Simulation summary

Ni3Ti5 (P4/mmm) / MEAM (force field) / incompressibility 131 GPa